Computed values

orthorhombic CuZrGe (Pnma, #62) by r2SCAN -> resistivity at 300 K of a square wire 8 nm wide in r2SCAN, with any correction for spin-orbit coupling 37.0 μΩ cm, Drude lifetime of the electrons at 300 K in r2SCAN, with any correction for spin-orbit coupling 14.4 fs, phonon-limited resistivity at 77 K by Ziman's formula in r2SCAN, with any correction for spin-orbit coupling 5.07 μΩ cm, plasma energy in r2SCAN, with any correction for spin-orbit coupling 3.14 eV, rise of the phonon-limited resistivity with temperature at 300 K in r2SCAN, with any correction for spin-orbit coupling 0.364 % per K, ratio of the highest to the lowest resistivity by direction 2.03
Sc3N2S (P63/mmc) by r2SCAN -> resistivity at 300 K of a square wire 8 nm wide in r2SCAN, with any correction for spin-orbit coupling 22.7 μΩ cm, Drude lifetime of the electrons at 300 K in r2SCAN, with any correction for spin-orbit coupling 22.9 fs, phonon-limited resistivity at 77 K by Ziman's formula in r2SCAN, with any correction for spin-orbit coupling 0.67 μΩ cm, plasma energy in r2SCAN, with any correction for spin-orbit coupling 3.49 eV, rise of the phonon-limited resistivity with temperature at 300 K in r2SCAN, with any correction for spin-orbit coupling 0.481 % per K, ratio of the highest to the lowest resistivity by direction in r2SCAN, with any correction for spin-orbit coupling 33.28
rhombohedral Y4N3 (R-3m, #166) by r2SCAN -> resistivity at 300 K of a square wire 8 nm wide in r2SCAN, with any correction for spin-orbit coupling 42.5 μΩ cm, Drude lifetime of the electrons at 300 K in r2SCAN, with any correction for spin-orbit coupling 20.4 fs, phonon-limited resistivity at 77 K by Ziman's formula 2.26 μΩ cm, plasma energy in r2SCAN, with any correction for spin-orbit coupling 2.84 eV, rise of the phonon-limited resistivity with temperature at 300 K in r2SCAN, with any correction for spin-orbit coupling 0.437 % per K, ratio of the highest to the lowest resistivity by direction in r2SCAN, with any correction for spin-orbit coupling 6.03
hcp Ru (P63/mmc) by r2SCAN -> resistivity at 300 K of a square wire 8 nm wide in r2SCAN, with any correction for spin-orbit coupling 8.7 μΩ cm, Drude lifetime of the electrons at 300 K in r2SCAN, with any correction for spin-orbit coupling 9.4 fs, phonon-limited resistivity at 77 K by Ziman's formula in r2SCAN, with any correction for spin-orbit coupling 0.67 μΩ cm, plasma energy in r2SCAN, with any correction for spin-orbit coupling 9.00 eV, rise of the phonon-limited resistivity with temperature at 300 K 0.383 % per K, ratio of the highest to the lowest resistivity by direction in r2SCAN, with any correction for spin-orbit coupling 1.31
YMgCd (P-62m) by r2SCAN -> resistivity at 300 K of a square wire 8 nm wide in r2SCAN, with any correction for spin-orbit coupling 39.0 μΩ cm, Drude lifetime of the electrons at 300 K in r2SCAN, with any correction for spin-orbit coupling 10.6 fs, phonon-limited resistivity at 77 K by Ziman's formula in r2SCAN, with any correction for spin-orbit coupling 8.60 μΩ cm, plasma energy in r2SCAN, with any correction for spin-orbit coupling 3.18 eV, rise of the phonon-limited resistivity with temperature at 300 K in r2SCAN, with any correction for spin-orbit coupling 0.351 % per K, ratio of the highest to the lowest resistivity by direction in r2SCAN, with any correction for spin-orbit coupling 1.92
rhombohedral Al4Ag3 (R-3m, #166) by r2SCAN -> resistivity at 300 K of a square wire 8 nm wide in r2SCAN, with any correction for spin-orbit coupling 15.1 μΩ cm, Drude lifetime of the electrons at 300 K in r2SCAN, with any correction for spin-orbit coupling 13.6 fs, phonon-limited resistivity at 77 K by Ziman's formula in r2SCAN, with any correction for spin-orbit coupling 0.86 μΩ cm, plasma energy in r2SCAN, with any correction for spin-orbit coupling 7.25 eV, rise of the phonon-limited resistivity with temperature at 300 K in r2SCAN, with any correction for spin-orbit coupling 0.381 % per K, ratio of the highest to the lowest resistivity by direction 1.75
tetragonal Ga6TiLi (P4/mmm, #123) by r2SCAN -> resistivity at 300 K of a square wire 8 nm wide in r2SCAN, with any correction for spin-orbit coupling 30.1 μΩ cm, Drude lifetime of the electrons at 300 K in r2SCAN, with any correction for spin-orbit coupling 10.9 fs, phonon-limited resistivity at 77 K by Ziman's formula 3.16 μΩ cm, plasma energy in r2SCAN, with any correction for spin-orbit coupling 4.63 eV, rise of the phonon-limited resistivity with temperature at 300 K in r2SCAN, with any correction for spin-orbit coupling 0.364 % per K, ratio of the highest to the lowest resistivity by direction in r2SCAN, with any correction for spin-orbit coupling 1.58
rhombohedral Zr3N (R-3c, #167) by r2SCAN -> resistivity at 300 K of a square wire 8 nm wide in r2SCAN, with any correction for spin-orbit coupling 58.2 μΩ cm, Drude lifetime of the electrons at 300 K in r2SCAN, with any correction for spin-orbit coupling 7.9 fs, phonon-limited resistivity at 77 K by Ziman's formula in r2SCAN, with any correction for spin-orbit coupling 8.72 μΩ cm, plasma energy in r2SCAN, with any correction for spin-orbit coupling 3.08 eV, rise of the phonon-limited resistivity with temperature at 300 K in r2SCAN, with any correction for spin-orbit coupling 0.386 % per K, ratio of the highest to the lowest resistivity by direction in r2SCAN, with any correction for spin-orbit coupling 1.66
orthorhombic In2PdSr (Cmcm, #63), spin-orbit: if heavy by r2SCAN -> resistivity at 300 K of a square wire 8 nm wide in r2SCAN, with any correction for spin-orbit coupling 31.7 μΩ cm
Sc3InO (Pm-3m) by r2SCAN -> resistivity at 300 K of a square wire 8 nm wide in r2SCAN, with any correction for spin-orbit coupling 50.6 μΩ cm, Drude lifetime of the electrons at 300 K in r2SCAN, with any correction for spin-orbit coupling 12.5 fs, phonon-limited resistivity at 77 K by Ziman's formula in r2SCAN, with any correction for spin-orbit coupling 3.16 μΩ cm, plasma energy in r2SCAN, with any correction for spin-orbit coupling 3.44 eV, rise of the phonon-limited resistivity with temperature at 300 K 0.399 % per K, ratio of the highest to the lowest resistivity by direction in r2SCAN, with any correction for spin-orbit coupling 1.00
Mo2C (P-31m) by r2SCAN -> resistivity at 300 K of a square wire 8 nm wide in r2SCAN, with any correction for spin-orbit coupling 58.9 μΩ cm, Drude lifetime of the electrons at 300 K in r2SCAN, with any correction for spin-orbit coupling 4.6 fs, phonon-limited resistivity at 77 K by Ziman's formula in r2SCAN, with any correction for spin-orbit coupling 6.62 μΩ cm, plasma energy in r2SCAN, with any correction for spin-orbit coupling 4.69 eV, rise of the phonon-limited resistivity with temperature at 300 K in r2SCAN, with any correction for spin-orbit coupling 0.391 % per K, ratio of the highest to the lowest resistivity by direction in r2SCAN, with any correction for spin-orbit coupling 1.03
orthorhombic Pd4YLa (Cmcm, #63) by r2SCAN -> resistivity at 300 K of a square wire 8 nm wide in r2SCAN, with any correction for spin-orbit coupling 37.7 μΩ cm, Drude lifetime of the electrons at 300 K in r2SCAN, with any correction for spin-orbit coupling 27.8 fs, phonon-limited resistivity at 77 K by Ziman's formula in r2SCAN, with any correction for spin-orbit coupling 3.99 μΩ cm, plasma energy in r2SCAN, with any correction for spin-orbit coupling 2.94 eV, rise of the phonon-limited resistivity with temperature at 300 K in r2SCAN, with any correction for spin-orbit coupling 0.348 % per K, ratio of the highest to the lowest resistivity by direction 1.61
LaSc2S4 (Cmcm) by r2SCAN -> resistivity at 300 K of a square wire 8 nm wide in r2SCAN, with any correction for spin-orbit coupling 57.7 μΩ cm, Drude lifetime of the electrons at 300 K in r2SCAN, with any correction for spin-orbit coupling 11.0 fs, phonon-limited resistivity at 77 K by Ziman's formula in r2SCAN, with any correction for spin-orbit coupling 10.77 μΩ cm, plasma energy in r2SCAN, with any correction for spin-orbit coupling 2.33 eV, rise of the phonon-limited resistivity with temperature at 300 K in r2SCAN, with any correction for spin-orbit coupling 0.376 % per K, ratio of the highest to the lowest resistivity by direction 3.93
rhombohedral Ti3N2 (R-3c, #167) by r2SCAN -> resistivity at 300 K of a square wire 8 nm wide in r2SCAN, with any correction for spin-orbit coupling 49.0 μΩ cm, Drude lifetime of the electrons at 300 K in r2SCAN, with any correction for spin-orbit coupling 12.7 fs, phonon-limited resistivity at 77 K by Ziman's formula in r2SCAN, with any correction for spin-orbit coupling 2.91 μΩ cm, plasma energy in r2SCAN, with any correction for spin-orbit coupling 2.93 eV, rise of the phonon-limited resistivity with temperature at 300 K in r2SCAN, with any correction for spin-orbit coupling 0.442 % per K, ratio of the highest to the lowest resistivity by direction in r2SCAN, with any correction for spin-orbit coupling 1.47
antiperovskite AlLa3N by r2SCAN -> resistivity at 300 K of a square wire 8 nm wide in r2SCAN, with any correction for spin-orbit coupling 56.9 μΩ cm, Drude lifetime of the electrons at 300 K in r2SCAN, with any correction for spin-orbit coupling 11.5 fs, phonon-limited resistivity at 77 K by Ziman's formula in r2SCAN, with any correction for spin-orbit coupling 6.93 μΩ cm, plasma energy in r2SCAN, with any correction for spin-orbit coupling 3.27 eV, rise of the phonon-limited resistivity with temperature at 300 K in r2SCAN, with any correction for spin-orbit coupling 0.362 % per K, ratio of the highest to the lowest resistivity by direction in r2SCAN, with any correction for spin-orbit coupling 1.00
La3CS2 (Fddd) by r2SCAN -> resistivity at 300 K of a square wire 8 nm wide in r2SCAN, with any correction for spin-orbit coupling 71.2 μΩ cm, Drude lifetime of the electrons at 300 K 9.1 fs, phonon-limited resistivity at 77 K by Ziman's formula in r2SCAN, with any correction for spin-orbit coupling 7.37 μΩ cm, plasma energy in r2SCAN 3.20 eV, rise of the phonon-limited resistivity with temperature at 300 K in r2SCAN, with any correction for spin-orbit coupling 0.377 % per K, ratio of the highest to the lowest resistivity by direction in r2SCAN, with any correction for spin-orbit coupling 1.33
GaTi3C2 MAX phase, spin-orbit: if heavy by r2SCAN -> resistivity at 300 K of a square wire 8 nm wide in r2SCAN, with any correction for spin-orbit coupling 24.4 μΩ cm
Sr2Zn7 (R-3m) by r2SCAN -> resistivity at 300 K of a square wire 8 nm wide in r2SCAN, with any correction for spin-orbit coupling 47.4 μΩ cm, Drude lifetime of the electrons at 300 K in r2SCAN, with any correction for spin-orbit coupling 6.4 fs, phonon-limited resistivity at 77 K by Ziman's formula in r2SCAN, with any correction for spin-orbit coupling 8.64 μΩ cm, plasma energy in r2SCAN, with any correction for spin-orbit coupling 4.26 eV, rise of the phonon-limited resistivity with temperature at 300 K in r2SCAN, with any correction for spin-orbit coupling 0.345 % per K, ratio of the highest to the lowest resistivity by direction 2.05
Nb2Rh5 (Cmmm), spin-orbit: if heavy by r2SCAN -> resistivity at 300 K of a square wire 8 nm wide in r2SCAN, with any correction for spin-orbit coupling 24.3 μΩ cm
A15 V3As by r2SCAN -> resistivity at 300 K of a square wire 8 nm wide in r2SCAN, with any correction for spin-orbit coupling 99.9 μΩ cm, Drude lifetime of the electrons at 300 K in r2SCAN, with any correction for spin-orbit coupling 12.6 fs, phonon-limited resistivity at 77 K by Ziman's formula in r2SCAN, with any correction for spin-orbit coupling 5.45 μΩ cm, plasma energy in r2SCAN, with any correction for spin-orbit coupling 2.27 eV, rise of the phonon-limited resistivity with temperature at 300 K in r2SCAN, with any correction for spin-orbit coupling 0.409 % per K, ratio of the highest to the lowest resistivity by direction in r2SCAN, with any correction for spin-orbit coupling 1.00
orthorhombic ZnTi2N (Cmcm, #63) by r2SCAN -> resistivity at 300 K of a square wire 8 nm wide in r2SCAN, with any correction for spin-orbit coupling 47.6 μΩ cm, Drude lifetime of the electrons at 300 K in r2SCAN, with any correction for spin-orbit coupling 9.4 fs, phonon-limited resistivity at 77 K by Ziman's formula 5.85 μΩ cm, plasma energy in r2SCAN, with any correction for spin-orbit coupling 3.09 eV, rise of the phonon-limited resistivity with temperature at 300 K in r2SCAN, with any correction for spin-orbit coupling 0.415 % per K, ratio of the highest to the lowest resistivity by direction in r2SCAN, with any correction for spin-orbit coupling 2.16
NbCuGa (Amm2) by r2SCAN -> resistivity at 300 K of a square wire 8 nm wide in r2SCAN, with any correction for spin-orbit coupling 60.8 μΩ cm, Drude lifetime of the electrons at 300 K in r2SCAN, with any correction for spin-orbit coupling 19.0 fs, phonon-limited resistivity at 77 K by Ziman's formula in r2SCAN, with any correction for spin-orbit coupling 4.41 μΩ cm, plasma energy in r2SCAN, with any correction for spin-orbit coupling 2.78 eV, rise of the phonon-limited resistivity with temperature at 300 K in r2SCAN, with any correction for spin-orbit coupling 0.370 % per K, ratio of the highest to the lowest resistivity by direction 1.06
hexagonal InNb2B (P63/mmc, #194) by r2SCAN -> resistivity at 300 K of a square wire 8 nm wide in r2SCAN, with any correction for spin-orbit coupling 47.6 μΩ cm, Drude lifetime of the electrons at 300 K in r2SCAN, with any correction for spin-orbit coupling 25.6 fs, phonon-limited resistivity at 77 K by Ziman's formula 2.78 μΩ cm, plasma energy in r2SCAN, with any correction for spin-orbit coupling 2.99 eV, rise of the phonon-limited resistivity with temperature at 300 K in r2SCAN, with any correction for spin-orbit coupling 0.392 % per K, ratio of the highest to the lowest resistivity by direction in r2SCAN, with any correction for spin-orbit coupling 1.01
tetragonal Nb4ScC4 (I4/m, #87) by r2SCAN -> resistivity at 300 K of a square wire 8 nm wide in r2SCAN, with any correction for spin-orbit coupling 15.8 μΩ cm, Drude lifetime of the electrons at 300 K in r2SCAN, with any correction for spin-orbit coupling 21.4 fs, phonon-limited resistivity at 77 K by Ziman's formula in r2SCAN, with any correction for spin-orbit coupling 1.16 μΩ cm, plasma energy in r2SCAN, with any correction for spin-orbit coupling 3.92 eV, rise of the phonon-limited resistivity with temperature at 300 K in r2SCAN, with any correction for spin-orbit coupling 0.456 % per K, ratio of the highest to the lowest resistivity by direction 2.37
orthorhombic ZnSc2N (Cmcm, #63) by r2SCAN -> resistivity at 300 K of a square wire 8 nm wide in r2SCAN, with any correction for spin-orbit coupling 24.2 μΩ cm, Drude lifetime of the electrons at 300 K in r2SCAN, with any correction for spin-orbit coupling 14.1 fs, phonon-limited resistivity at 77 K by Ziman's formula in r2SCAN, with any correction for spin-orbit coupling 4.12 μΩ cm, plasma energy in r2SCAN, with any correction for spin-orbit coupling 2.92 eV, rise of the phonon-limited resistivity with temperature at 300 K in r2SCAN, with any correction for spin-orbit coupling 0.417 % per K, ratio of the highest to the lowest resistivity by direction 9.97
hexagonal AlSc3N2 (P63/mmc, #194) by r2SCAN -> resistivity at 300 K of a square wire 8 nm wide in r2SCAN, with any correction for spin-orbit coupling 31.5 μΩ cm, Drude lifetime of the electrons at 300 K in r2SCAN, with any correction for spin-orbit coupling 10.5 fs, phonon-limited resistivity at 77 K by Ziman's formula in r2SCAN, with any correction for spin-orbit coupling 4.61 μΩ cm, plasma energy in r2SCAN, with any correction for spin-orbit coupling 3.94 eV, rise of the phonon-limited resistivity with temperature at 300 K 0.381 % per K, ratio of the highest to the lowest resistivity by direction in r2SCAN, with any correction for spin-orbit coupling 11.02
orthorhombic Sc4GeS3 (Cmmm, #65), spin-orbit: if heavy by r2SCAN -> resistivity at 300 K of a square wire 8 nm wide in r2SCAN, with any correction for spin-orbit coupling 31.0 μΩ cm
rhombohedral Nb3ZrC4 (R-3m, #166) by r2SCAN -> resistivity at 300 K of a square wire 8 nm wide in r2SCAN, with any correction for spin-orbit coupling 49.1 μΩ cm, Drude lifetime of the electrons at 300 K in r2SCAN, with any correction for spin-orbit coupling 4.5 fs, phonon-limited resistivity at 77 K by Ziman's formula in r2SCAN, with any correction for spin-orbit coupling 4.16 μΩ cm, plasma energy in r2SCAN, with any correction for spin-orbit coupling 5.60 eV, rise of the phonon-limited resistivity with temperature at 300 K in r2SCAN, with any correction for spin-orbit coupling 0.414 % per K, ratio of the highest to the lowest resistivity by direction in r2SCAN, with any correction for spin-orbit coupling 1.02
Zr4SiN2 (Cmcm) by r2SCAN -> resistivity at 300 K of a square wire 8 nm wide in r2SCAN, with any correction for spin-orbit coupling 56.5 μΩ cm, Drude lifetime of the electrons at 300 K in r2SCAN, with any correction for spin-orbit coupling 8.7 fs, phonon-limited resistivity at 77 K by Ziman's formula in r2SCAN, with any correction for spin-orbit coupling 7.38 μΩ cm, plasma energy in r2SCAN, with any correction for spin-orbit coupling 2.88 eV, rise of the phonon-limited resistivity with temperature at 300 K in r2SCAN, with any correction for spin-orbit coupling 0.407 % per K, ratio of the highest to the lowest resistivity by direction in r2SCAN, with any correction for spin-orbit coupling 2.80
Sc4TiN4 (I4/m) by r2SCAN -> resistivity at 300 K of a square wire 8 nm wide in r2SCAN, with any correction for spin-orbit coupling 50.3 μΩ cm, Drude lifetime of the electrons at 300 K in r2SCAN, with any correction for spin-orbit coupling 16.4 fs, phonon-limited resistivity at 77 K by Ziman's formula 1.21 μΩ cm, plasma energy in r2SCAN, with any correction for spin-orbit coupling 3.12 eV, rise of the phonon-limited resistivity with temperature at 300 K in r2SCAN, with any correction for spin-orbit coupling 0.494 % per K, ratio of the highest to the lowest resistivity by direction in r2SCAN, with any correction for spin-orbit coupling 1.76
monoclinic Nb5TiC6 (C2/m, #12) by r2SCAN -> resistivity at 300 K of a square wire 8 nm wide in r2SCAN, with any correction for spin-orbit coupling 33.9 μΩ cm, Drude lifetime of the electrons at 300 K in r2SCAN, with any correction for spin-orbit coupling 5.1 fs, phonon-limited resistivity at 77 K by Ziman's formula in r2SCAN, with any correction for spin-orbit coupling 2.49 μΩ cm, plasma energy in r2SCAN, with any correction for spin-orbit coupling 6.32 eV, rise of the phonon-limited resistivity with temperature at 300 K in r2SCAN, with any correction for spin-orbit coupling 0.424 % per K, ratio of the highest to the lowest resistivity by direction in r2SCAN, with any correction for spin-orbit coupling 1.14
orthorhombic Sc4S3 (Cmmm, #65) by r2SCAN -> resistivity at 300 K of a square wire 8 nm wide in r2SCAN, with any correction for spin-orbit coupling 57.9 μΩ cm, Drude lifetime of the electrons at 300 K in r2SCAN, with any correction for spin-orbit coupling 12.0 fs, phonon-limited resistivity at 77 K by Ziman's formula in r2SCAN, with any correction for spin-orbit coupling 5.81 μΩ cm, plasma energy in r2SCAN, with any correction for spin-orbit coupling 2.92 eV, rise of the phonon-limited resistivity with temperature at 300 K in r2SCAN, with any correction for spin-orbit coupling 0.382 % per K, ratio of the highest to the lowest resistivity by direction in r2SCAN, with any correction for spin-orbit coupling 1.83